Simulation summary

r2SCAN+D4 predicts that the (100) surface of InAl2NP2 (space group Imm2) (3.8 Å film) has an electron affinity of 3.3 eV. DFT-PBEsol gives a 2D sheet of GeTe an electron affinity of 3.6 eV. DFT-r2SCAN predicts that the (11-20) surface of NaAcPo2 (space group R-3m) (9.6 Å film) has an electron affinity of 2.7 eV. r2SCAN+rVV10 gives the (11-20) surface of trigonal Pb2SrTe3 (space group #164) (6.9 Å film) an electron affinity of 3.7 eV. sX-LDA gives the (100) surface of orthorhombic HgCdS2 (space group #33) (14.3 Å film) an electron affinity of 4.9 eV. DFT (LDA) predicts that Se substituting for Br in a sheet of ScBr3 (16.7% Se) (remark: doubtful) has an electron affinity of 6.6 eV. DFT-r2SCAN predicts that the (010) surface of orthorhombic InTl4I5 (space group #71) (13.7 Å film) has an electron affinity of 2.7 eV. HSEsol gives the (010) surface of orthorhombic Bi4S3Se3 (space group #26) (11.5 Å film) an electron affinity of 4.0 eV. DFT-HSE06 predicts that the (010) surface of monoclinic HgCd2Se2Te (space group #8) (11.0 Å film) has an electron affinity of 4.2 eV. vdW-DF2 gives a 2D sheet of monoclinic PtHgCl6 (space group #12) (3 layers) an electron affinity of 5.6 eV. r2SCAN+rVV10 predicts that the (11-20) surface of trigonal Ti2HfSiC4 (space group #156) (5.0 Å film) has an electron affinity of 3.4 eV. SCAN+rVV10 gives a sheet of Sn2S3Se (space group P-1) (1 layer) an electron affinity of 5.2 eV. HSE06+D3 predicts that a sheet of Sr2CaI6 (space group C2/m) (1 layer) has an electron affinity of 2.3 eV. DFT-r2SCAN predicts that the (10-10) surface of hexagonal Zn3S2Te (space group #186) (10.3 Å film) has an electron affinity of 4.0 eV. DFT-r2SCAN predicts that a 2D sheet of monoclinic SnZr2Hf2S10 (space group #12) (1 layer) has an electron affinity of 5.5 eV. BEEF-vdW gives the (010) surface of monoclinic Zn2CdO3 (space group #9) (5.0 Å film) an electron affinity of 4.6 eV.